Relaxed structures from a DFT study of a free-standing (110) film of 4 cation layers cut from α-PbO2-type (Pbcn) TiO2; indexed on a 4.5 × 5.5 × 4.9 Å cell, with 3 H2O taken up on each face per 35 Å² cell

They can include metastable forms, forms that only their symmetry keeps from distorting, and reference structures, such as a clean host or a free molecule. Many lattices were held, and may come from another functional. Learned potentials proposed many of the starting structures, and made any amorphous part.

A film (12 H, 38 O and 16 Ti atoms), relaxed in r2SCAN+rVV10:
66
Lattice="4.885 0 0 0 7.1264 0 0 0 33.6" pbc="T T F"
H 2.931 3.275 6.996
O 3.682 3.007 7.532
H 3.34 2.286 8.113
H 4.223 4.17 8.562
O 2.881 1.057 9.244
H 1.934 0.825 9.288
O 4.529 4.738 9.327
H 0.203 6.399 9.69
H 1.378 4.06 9.806
O 0.394 0.033 10.283
O 2.061 3.616 10.348
Ti 3.664 0.957 10.903
Ti 3.68 4.521 10.955
O 4.505 2.603 11.118
O 2.836 6.168 11.149
O 2.039 1.348 11.914
O 0.404 4.932 11.955
Ti 1.227 3.009 12.161
Ti 1.243 6.588 12.175
O 4.504 0.367 12.76
O 2.843 3.895 12.773
O 0.401 2.911 13.833
O 2.063 6.473 13.835
Ti 3.687 0.254 14.427
Ti 3.674 3.815 14.44
O 2.845 1.907 14.658
O 4.5 5.477 14.658
O 0.407 0.667 15.441
O 2.056 4.229 15.443
Ti 1.236 2.328 15.662
Ti 1.232 5.891 15.669
O 4.498 3.231 16.262
O 2.847 6.795 16.265
O 2.055 2.227 17.336
O 0.404 5.789 17.333
Ti 3.678 3.129 17.935
Ti 3.673 6.693 17.929
O 4.498 1.228 18.155
O 2.849 4.79 18.157
O 0.402 3.55 18.94
O 2.057 7.107 18.94
Ti 1.231 1.642 19.158
Ti 1.244 5.203 19.171
O 2.842 2.547 19.765
O 4.505 6.111 19.763
O 0.399 1.563 20.825
O 2.06 5.09 20.838
Ti 3.668 2.448 21.437
Ti 3.683 5.996 21.423
O 2.846 0.526 21.643
O 4.48 4.109 21.684
O 0.392 6.415 22.449
O 2.061 2.855 22.48
Ti 1.236 0.936 22.643
Ti 1.22 4.5 22.696
O 4.502 1.841 23.249
O 2.835 5.425 23.315
H 3.819 1.397 23.792
H 2.644 6.185 23.908
O 2.085 0.72 24.271
H 4.375 4.633 24.311
O 0.437 4.4 24.354
H 1.778 1.288 25.036
H 0.895 3.172 25.487
O 1.238 2.452 26.067
H 0.487 2.183 26.604

A film (12 H, 38 O and 16 Ti atoms), relaxed in r2SCAN+rVV10:
66
Lattice="4.885 0 0 0 7.1264 0 0 0 33.6" pbc="T T F"
H 4.413 6.827 6.983
O 3.662 6.562 7.52
H 4.003 5.841 8.102
H 3.122 0.6 8.556
O 4.46 4.612 9.241
O 2.816 1.166 9.322
H 0.522 4.38 9.283
H 2.254 2.827 9.688
H 1.08 0.488 9.802
O 0.397 0.044 10.345
O 2.064 3.586 10.282
Ti 3.68 4.511 10.9
Ti 3.664 0.948 10.951
O 4.507 2.596 11.147
O 2.838 6.157 11.116
O 0.419 4.902 11.911
O 2.054 1.359 11.951
Ti 1.216 3.015 12.173
Ti 1.232 6.563 12.157
O 4.499 0.323 12.77
O 2.838 3.92 12.758
O 0.394 2.901 13.834
O 2.056 6.465 13.829
Ti 3.667 0.242 14.436
Ti 3.653 3.809 14.426
O 2.841 1.905 14.657
O 4.495 5.462 14.655
O 0.4 0.658 15.44
O 2.049 4.222 15.439
Ti 1.224 2.319 15.665
Ti 1.219 5.882 15.662
O 4.493 3.223 16.263
O 2.842 6.785 16.26
O 2.049 2.217 17.334
O 0.399 5.78 17.331
Ti 3.673 3.12 17.932
Ti 3.668 6.683 17.929
O 4.491 1.218 18.154
O 2.843 4.781 18.155
O 0.396 3.54 18.939
O 2.051 7.098 18.937
Ti 1.224 1.633 19.158
Ti 1.238 5.193 19.168
O 2.836 2.537 19.765
O 4.498 6.102 19.761
O 0.393 1.553 20.825
O 2.054 5.082 20.836
Ti 3.661 2.439 21.437
Ti 3.677 5.987 21.421
O 2.839 0.517 21.643
O 4.473 4.1 21.683
O 0.385 6.406 22.448
O 2.053 2.845 22.478
Ti 1.229 0.927 22.644
Ti 1.212 4.491 22.695
O 4.496 1.833 23.25
O 2.828 5.416 23.313
H 3.813 1.389 23.794
H 2.638 6.175 23.907
O 2.076 0.711 24.273
H 4.369 4.622 24.311
O 0.43 4.39 24.354
H 1.772 1.278 25.039
H 0.892 3.165 25.494
O 1.235 2.446 26.076
H 0.487 2.182 26.617

A film (12 H, 38 O and 16 Ti atoms), relaxed in r2SCAN+rVV10:
66
Lattice="4.885 0 0 0 7.1264 0 0 0 32.3" pbc="T T F"
H 4.218 2.622 6.976
O 3.574 3.023 7.567
H 3.27 2.291 8.156
H 4.201 4.166 8.567
H 1.913 0.789 9.306
O 2.855 1.039 9.254
O 4.503 4.738 9.331
H 0.181 6.387 9.697
H 1.373 4.045 9.798
O 0.376 0.023 10.287
O 2.046 3.603 10.353
Ti 3.646 0.949 10.911
Ti 3.663 4.513 10.958
O 4.487 2.594 11.121
O 2.817 6.16 11.157
O 2.02 1.339 11.921
O 0.387 4.923 11.959
Ti 1.209 3.001 12.165
Ti 1.225 6.578 12.181
O 4.486 0.358 12.765
O 2.824 3.886 12.778
O 0.382 2.903 13.837
O 2.045 6.464 13.842
Ti 3.669 0.247 14.434
Ti 3.657 3.806 14.444
O 2.827 1.899 14.663
O 4.484 5.469 14.664
O 0.39 0.659 15.447
O 2.038 4.222 15.448
Ti 1.217 2.321 15.67
Ti 1.216 5.882 15.672
O 4.48 3.223 16.268
O 2.832 6.788 16.27
O 2.037 2.218 17.34
O 0.392 5.782 17.342
Ti 3.654 3.122 17.942
Ti 3.657 6.69 17.937
O 4.482 1.223 18.164
O 2.832 4.786 18.163
O 0.384 3.54 18.95
O 2.046 7.106 18.949
Ti 1.212 1.635 19.176
Ti 1.217 5.197 19.166
O 2.819 2.548 19.763
O 4.493 6.111 19.764
O 0.381 1.521 20.849
O 2.042 5.112 20.843
Ti 3.652 2.468 21.445
Ti 3.655 6.015 21.428
O 2.832 0.56 21.679
O 4.484 4.113 21.657
O 2.047 2.862 22.47
O 0.35 6.42 22.498
Ti 1.217 0.932 22.65
Ti 1.221 4.515 22.687
O 4.482 1.903 23.238
O 2.797 5.468 23.208
H 4.608 2.655 23.852
H 3.222 5.788 24.041
O 0.534 4.202 24.371
O 1.724 0.861 24.469
H 1.7 1.718 24.915
H 0.043 4.848 24.902
H 4.758 7.105 25.028
H 3.224 0.089 25.183
O 3.979 6.604 25.324
